When AgCuO2 (space group C2/m) (element: Li) is calculated with r2SCAN, the computed band gap once filled with Li is 1.32 eV.

We ran r2SCAN+U on CuNi4O8 (space group R-3m) (element: Li) and found that its computed band gap once filled with Li is 0.00 eV.

We ran r2SCAN+U on hollandite-type manganese dioxide (element: Li) and found that its computed band gap once filled with Li is 1.45 eV.

We ran r2SCAN+U on VP2O7 (space group C2) (element: Li) and found that its computed band gap once filled with Li is 1.48 eV.

When CaMnTeO6 (space group P312) (element: Li) is calculated with r2SCAN+U, the computed band gap once filled with Li is 1.64 eV.

When FeAsO4 (ferric arsenate) (space group Imma) (element: Li) is calculated with r2SCAN+U, the computed band gap once filled with Li is 0.46 eV.

We ran r2SCAN+U on CaFeF5 (space group C2/c) and found that its computed band gap once filled with Li is 3.32 eV.

When NiScAsO6 (space group P312) (element: Li) is calculated with r2SCAN+U, the computed band gap once filled with Li is 0.65 eV.

When GeVO4 (space group I41md) (element: Li) is calculated with r2SCAN+U, the computed band gap once filled with Li is 1.81 eV.

When Mn3CrO8 (space group P1) (element: Li) is calculated with r2SCAN+U, the computed band gap once filled with Li is 0.90 eV.